Calculated properties

HfNbSe2Te2 (space group P3m1, No. 156) | rMGGAC | mean density of states in a window of roughly ±0.4 eV centred on EF 0.415 states/eV per atom
Hf6FeSe2 (space group P-62m, No. 189) | r2SCAN | mean density of states in a window of roughly ±0.4 eV centred on EF 0.609 states/eV per atom
B1 zirconium mononitride | mBEEF | mean density of states in a window of roughly ±0.4 eV centred on EF 0.319 states/eV per atom
Ta4V2FeRu (space group P4/mmm), 1 + 1 superlattice | TASK | mean density of states in a window of roughly ±0.4 eV centred on EF 0.631 states/eV per atom | spin polarisation in the vicinity of the Fermi level 7.27 % | max. atomic spin moment ms 1.906 μ_B